Task: estimate the r2SCAN with HSE06 band edges result for Be vacancy in BeCdGe2P4 (space group I-4) (remark: further charges may be stable).
Answer: number of unpaired electrons (q = +1) 1, number of unpaired electrons (q = 0) 0.00 and number of unpaired electrons (q = -2) 0.00

Task: estimate the r2SCAN+rVV10 with HSE06 band edges result for Va(Zn) in InZnAgSe3 (space group Cm, no. 8) (remark: further charges may be stable).
Answer: number of unpaired electrons (q = -1) 1 and number of unpaired electrons (q = -2) 0.00

Q: What does r2SCAN+rVV10 with HSE06 band edges give for interstitial Pd in PdSeO3 (space group P21/m)?
A: The number of unpaired electrons (q = +2) is 0.00, the number of unpaired electrons (q = +1) is 1, the number of unpaired electrons (q = 0) is 0.00 and the number of unpaired electrons (q = -1) is 1.

Q: What does r2SCAN with HSE06 band edges give for Al on Ti's site in Ba3Ti2O7 (space group Fmm2)?
A: The number of unpaired electrons (q = +2) is 1, the number of unpaired electrons (q = +1) is 0.00, the number of unpaired electrons (q = 0) is 1 and the number of unpaired electrons (q = -1) is 0.00.

Task: estimate the r2SCAN with HSE06 band edges result for Cl(O) in Ga5Lu3O12 garnet.
Answer: number of unpaired electrons (q = +1) 0.00, number of unpaired electrons (q = 0) 1 and number of unpaired electrons (q = -1) 0.00

Task: estimate the r2SCAN with HSE06 band edges result for Si(P) in SrGe2P2 (space group P42mc, no. 105).
Answer: number of unpaired electrons (q = 0) 1 and number of unpaired electrons (q = -1) 0.00

Q: What does r2SCAN with HSE06 band edges give for O(i) in BiScB2O6 (space group R-3, no. 148) (remark: further charges may be stable)?
A: The number of unpaired electrons (q = +1) is 1, the number of unpaired electrons (q = 0) is 0.00 and the number of unpaired electrons (q = -2) is 0.00.

Task: estimate the r2SCAN with HSE06 band edges result for Li on Zn's site in Sr2Zn2O2SeS (space group P3m1) (site 1c at 2/3 1/3 0.26) (remark: further charges may be stable).
Answer: number of unpaired electrons (q = 0) 1 and number of unpaired electrons (q = -1) 0.00